Simulation summary

ωB97M-V/C-PCM//B3LYP-D4 gives the reaction in water of the OH⁻ anion with the silicon nitride model compound Si(OH)3-NHSi(OH)3 to break the Si–N bond (3 further explicit waters, etchant at 1 mol/L, associative path) (remark: this method missed its lab check) a Gibbs free energy of association of the separated reactants into the reactant complex at 25 °C of -22.2 kJ/mol, a ΔG‡(TS1) vs. separated reactants (Si–O formation + H transfer, 25 °C) of 26.2 kJ/mol, a free energy of intermediate 1 (adduct) at 25 °C with respect to the separated reactants of -4.2 kJ/mol, a ΔG of TS2 vs. separated reactants (H transfer, 25 °C) of 24.8 kJ/mol, a ΔG of the second intermediate vs. separated reactants (adduct, 25 °C) of -14.6 kJ/mol and a ΔG(separated reactants → Si-N cleavage TS3) at 25 °C of -15.3 kJ/mol. ωB97M-V/SMD//B3LYP-D4 predicts that Al–Sb bond scission in Al(OH)2(H2O)-SbH2, a molecular model of AlSb, via acidic hydrolysis with H3O⁺ in water (3 further explicit waters, etchant at 1 mol/L, hydrolysis) (remark: this method missed its lab check; includes the metal's uptake of water; the metal may hold too few waters) has a Gibbs free energy of association of the separated reactants into the reactant complex at 25 °C of -9.8 kJ/mol, a Gibbs energy of the first transition state relative to the separated reactants (Al-Sb breaks, 25 °C) of 24.9 kJ/mol, a Gibbs energy of the intermediate relative to the separated reactants (with the bond broken and no new group other than water on the metal, 25 °C) of 9.3 kJ/mol and a Gibbs free energy of the product complex relative to the separated reactants at 25 °C of -76.9 kJ/mol. LC-ωPBE-D3(BJ)/SMD//B3LYP-D4 gives Ge–H bond oxidation in Ge(GeH3)2(OH)-H (germanium cluster model) by aqueous peracetic acid (PAA) (3 further explicit waters, etchant at 1 mol/L, one-step oxidation) (remark: this method missed its lab check) a Gibbs free energy of association of the separated reactants into the reactant complex at 25 °C of 10.7 kJ/mol, a relative free energy of the TS (Ge-H and O-O cleavage with Ge-O and H-O formation, separated reactants = 0, 25 °C) of 133.0 kJ/mol and a Gibbs free energy of the product complex relative to the separated reactants at 25 °C of -371.3 kJ/mol. r2SCAN-D4/SMD//B3LYP-D4 gives the aqueous cleavage of the Ge-N bond of Ge(OH)3-NHGeH3 (a cluster model of germanium oxynitride) by HF with H3O⁺ (3 further explicit waters, etchant at 1 mol/L, its parts already together, associative path) (remark: this method missed its lab check) a Gibbs free energy of association of the separated reactants into the reactant complex at 25 °C of -23.4 kJ/mol, a ΔG‡(TS1) vs. separated reactants (Ge–F formation + H transfer, 25 °C) of -19.1 kJ/mol, a ΔG of the adduct intermediate with respect to the separate reactants at 25 °C of -56.1 kJ/mol, a ΔG‡(TS2) with respect to the separated reactants for Ge–N bond scission at 25 °C of 1.2 kJ/mol and a Gibbs free energy of the product complex relative to the separated reactants at 25 °C of -65.1 kJ/mol. LC-ωPBE-D3(BJ)/SMD//B3LYP-D4 gives the aqueous cleavage of the Ti-N bond of Ti(NH2)3-NHTi(NH2)3 (a cluster model of a nitrogen-rich nitride of Ti) by H2O2 (keeping its O-O bond) (3 further explicit waters, etchant at 1 mol/L, a path on which the metal first binds the new group) (remark: this method missed its lab check; includes the metal's uptake of water; the metal may hold too few waters; forms with a further bridge, which can be much lower, were left out) a Gibbs free energy of association of the separated reactants into the reactant complex at 25 °C of -378.2 kJ/mol, a ΔG for forming the first intermediate, with the bond unbroken and a new non-water ligand on the metal, from the separate reactants at 25 °C of -400.8 kJ/mol, a ΔG of TS2 vs. separated reactants (H transfer, 25 °C) of -400.9 kJ/mol, a ΔG of the second intermediate vs. separated reactants (bond intact, new ligand other than H2O on the metal, 25 °C) of -436.1 kJ/mol, a ΔG(separated reactants → Ti-N cleavage TS3) at 25 °C of -390.3 kJ/mol and a Gibbs free energy of the product complex relative to the separated reactants at 25 °C of -494.3 kJ/mol. PBE0-D3(BJ)/SMD//B3LYP-D4 gives Si-N bond scission by aqueous HCl in Si(NHSiH3)2F-NHSiH3 (a model cluster for Si3N4) (3 further explicit waters, etchant at 1 mol/L, its parts already together, associative path) (remark: this method missed its lab check) a Gibbs free energy of association of the separated reactants into the reactant complex at 25 °C of 20.8 kJ/mol, a first transition-state free energy referenced to the reactants at infinite separation (silicon–chlorine bond formation, 25 °C) of 39.7 kJ/mol, a ΔG of the adduct intermediate with respect to the separate reactants at 25 °C of 30.5 kJ/mol, a ΔG‡(TS2) with respect to the separated reactants for Si–N bond scission at 25 °C of 59.1 kJ/mol and a Gibbs free energy of the product complex relative to the separated reactants at 25 °C of 11.0 kJ/mol. ωB97M-V/C-PCM//B3LYP-D4 predicts that H2O2 oxidation of the Ge–Ge linkage of Ge(OH)3-GeH3 (a molecular model of germanium) in water (3 further explicit waters, etchant at 1 mol/L, multistep oxidation) (remark: this method missed its lab check) has a Gibbs free energy of association of the separated reactants into the reactant complex at 25 °C of 17.5 kJ/mol, a ΔG of the adduct intermediate with respect to the separate reactants at 25 °C of 75.6 kJ/mol, a Gibbs energy at 25 °C of the 2nd TS (forming bond Ge–O, breaking bonds Ge–Ge and O–O) minus that of the separated reactants of 111.4 kJ/mol and a Gibbs free energy of the product complex relative to the separated reactants at 25 °C of -349.2 kJ/mol. ωB97M-V/SMD//B3LYP-D4 predicts that the aqueous cleavage of the Si-O bond of SiF2-O in the ring SiF2O(SiH2O)4 (a cluster model of SiO2) by acid hydrolysis with H3O⁺ (3 further explicit waters, etchant at 1 mol/L, associative path) (remark: this method missed its lab check; probably too high, as the hydronium must stay beside the bond) has a Gibbs free energy of association of the separated reactants into the reactant complex at 25 °C of 39.5 kJ/mol, a first transition-state free energy referenced to the reactants at infinite separation (silicon–oxygen bond formation, 25 °C) of 67.5 kJ/mol, a free energy of intermediate 1 (adduct) at 25 °C with respect to the separated reactants of 58.2 kJ/mol, a ΔG of TS2 vs. separated reactants (H transfer, 25 °C) of 75.4 kJ/mol, a ΔG of the second intermediate vs. separated reactants (adduct, 25 °C) of 74.5 kJ/mol and a ΔG‡ for H transfer via TS3 measured from the separated reactants at 25 °C of 77.9 kJ/mol. LC-ωPBE-D3(BJ)/SMD//B3LYP-D4 predicts that Ge-Sn bond breaking by H2O in the water-solvated GeH2(OH)-SnH3 cluster model of GeSn (3 further explicit waters, in pure water, direct path with no adduct) (remark: this method missed its lab check) has a Gibbs free energy of association of the separated reactants into the reactant complex at 25 °C of 14.9 kJ/mol, a ΔG‡ of the first step (concerted Ge–O formation and Ge–Sn cleavage) measured from the separated reactants at 25 °C of 132.6 kJ/mol, a ΔG(separated reactants → intermediate) at 25 °C, with the bond cleaved and a new substituent on the central atom of 125.4 kJ/mol, a ΔG of TS2 vs. separated reactants (H transfer, 25 °C) of 124.6 kJ/mol and a Gibbs free energy of the product complex relative to the separated reactants at 25 °C of 24.1 kJ/mol. ωB97M-V/C-PCM//B3LYP-D4 gives aqueous Si-O scission with HF2⁻ as the etching species (Si(OSiH3)F2-OSiH3 cluster for SiO2) (3 further explicit waters, etchant at 1 mol/L, associative path) (remark: this method missed its lab check) a Gibbs free energy of association of the separated reactants into the reactant complex at 25 °C of 31.2 kJ/mol, a free energy of intermediate 1 (adduct) at 25 °C with respect to the separated reactants of 6.6 kJ/mol, a free energy of the second transition state (Si-F bond formation with 3 hydrogen transfers) with respect to the isolated reactants at 25 °C of 35.3 kJ/mol, a ΔG of the second intermediate vs. separated reactants (adduct, 25 °C) of -1.2 kJ/mol, a ΔG(INT3, adduct) vs. separated reactants at 25 °C of -0.9 kJ/mol and a ΔG(separated reactants → Si-O cleavage TS3) at 25 °C of 10.1 kJ/mol. ωB97M-V/C-PCM//B3LYP-D4 gives the aqueous cleavage of the Si-Si bond of Si(OH)F2-SiH3 (a cluster model of silicon) by water (3 further explicit waters, in pure water, associative path) (remark: this method missed its lab check) a Gibbs free energy of association of the separated reactants into the reactant complex at 25 °C of 16.2 kJ/mol, a Gibbs energy change at 25 °C on going from the separated reactants to transition state 1 (Si-O formation accompanied by 2 H transfers) of 68.5 kJ/mol, a ΔG of the adduct intermediate with respect to the separate reactants at 25 °C of 43.0 kJ/mol, a G(TS2) − G(separated reactants) for Si–Si breaking with 3 H transfers at 25 °C of 104.7 kJ/mol and a Gibbs free energy of the product complex relative to the separated reactants at 25 °C of -103.8 kJ/mol. ωB97M-V/C-PCM//B3LYP-D4 gives the reaction in water of the OH⁻ anion with the silicon nitride model compound Si(OH)3-NH2 to break the Si–N bond (no further explicit waters, etchant at 1 mol/L, associative path) (remark: this method missed its lab check; with so few waters the separated reactants lie too high, so the etchant seems too reactive) a Gibbs free energy of association of the separated reactants into the reactant complex at 25 °C of -63.0 kJ/mol, a first transition-state free energy referenced to the reactants at infinite separation (silicon–oxygen bond formation, 25 °C) of 37.3 kJ/mol, a ΔG of the adduct intermediate with respect to the separate reactants at 25 °C of -24.1 kJ/mol and a Gibbs free energy of the product complex relative to the separated reactants at 25 °C of -94.2 kJ/mol.